First-principles data

Compound; Symmetry; System; Theory; Remark; Result
Sr₃SbAs; P2₁/c; -; r2SCAN+rVV10; -; "shear modulus 19 GPa; Young's modulus 48 GPa"
ordered Ba₀.₂₅Ca₀.₇₅NiS₂O₈; C2; -; r2SCAN+U; -; "density 3.49 g/cm³; energy above competing phases 23 meV/atom"
UVC2; R-3m; (10-14) surface; r2SCAN; -; work function 2.9 eV
HoCrO₄Br; C2/m; -; r2SCAN+rVV10; -; formation energy -2.5 eV per atom
DyAsO₄; I4₁/amd; -; HSE06; 4f levels left out; theoretical band gap 6.0 eV
ZrMoN; P4/nmm; -; LDA; -; "density 8.61 g/cm³; energy above competing phases 27 meV/atom; states at Fermi level 0.41 per eV per atom"
(001) TiTaGe surface; P4/nmm; -; r2SCAN; -; surface energy 1.8 J/m²
Zr₃GeO₈; I4̄2m; compare: mixture; RPBE; -; band gap in RPBE 4.01 eV